First-principles data

hexagonal GaInS3 [P61, hexagonal] by r²SCAN → energy of formation -0.80 eV/atom
monoclinic Ba2O8Si3 [P21, monoclinic] by r²SCAN → rms displacement along one axis at 298 K (Ba) 0.094 Å, rms displacement along one axis at 298 K (Si) 0.080 Å, rms displacement along one axis at 298 K (O) 0.109 Å
trigonal Cs2O6PtTe [P-3m1, trigonal] by r²SCAN → isochoric specific heat at 298 K 0.284 J/(g K)
cubic HfO8W2, n-type conduction by r2SCAN + SOC (remark: The electrons are so heavy that they may hop rather than move in bands, which the calculation assumes) → Seebeck coefficient at 900 K (doping 1e+18 per cm³) -779 μV/K, Seebeck coefficient at 900 K (doping 1e+19 per cm³) -580 μV/K, Seebeck coefficient at 900 K (doping 1e+20 per cm³) -381 μV/K, Seebeck coefficient at 900 K (doping 1e+21 per cm³) -177 μV/K
monoclinic Pt2Se6Sn [C2/m, monoclinic] by r2SCAN+rVV10 → volume 23.5 Å³/atom
Pt5PbSi [P4/mmm] by r²SCAN → resistivity at 300 K (a) 25 μΩ cm, resistivity at 300 K (c) 19 μΩ cm
trigonal Mn2O6Pd [P-31m, trigonal], calculated at 600 K by r2SCAN+U+rVV10 → median free path (heat carriers) 45 nm, median speed (heat carriers) 4.6 km/s, median lifetime (heat carriers) 9.6 ps
monoclinic ClO3SmTi [C2/m, monoclinic] by r²SCAN → nearest neighbours (Ti–O) 1.84 Å, nearest neighbours (Sm–O) 2.21 Å, nearest neighbours (Sm–Cl) 2.93 Å
rhombohedral MoS2, n-type conduction by r2SCAN + SOC (remark: The undoped crystal's own electrons and holes change the coefficient by 10 μV/K or more up to 10¹⁸ per cm³ at 900 K, and the second set's often at heavier doping and lower temperature too. Those values hang on the gap, and on giving electrons and holes the same relaxation time. r2SCAN usually makes a gap too narrow. HSE06 gives these bands a gap of 1.41 eV) → Seebeck coefficient at 900 K (doping 1e+18 per cm³) -571 μV/K, Seebeck coefficient at 900 K (doping 1e+19 per cm³) -577 μV/K, Seebeck coefficient at 900 K (doping 1e+20 per cm³) -383 μV/K, Seebeck coefficient at 900 K (doping 1e+21 per cm³) -192 μV/K
A-site-ordered perovskite Cu3O12Ru4Sr by r²SCAN → mean phonon frequency 352 cm-1, Debye temperature of the mean phonon frequency 675 K, widest phonon gap 23 cm-1, zero point energy 65.5 meV/atom, isochoric specific heat at 298 K 0.441 J/(g K)
monoclinic Al2GaSb3 [Cc, monoclinic] by r2SCAN+rVV10 → vibrational free energy (50 K) 33 meV/atom, vibrational free energy (100 K) 29 meV/atom, vibrational free energy (200 K) 9 meV/atom, vibrational free energy (298 K) -22 meV/atom, vibrational free energy (600 K) -157 meV/atom, vibrational free energy (1000 K) -396 meV/atom
monoclinic BaF8Y2 [C2/m, monoclinic] by r²SCAN → static permittivity 10.0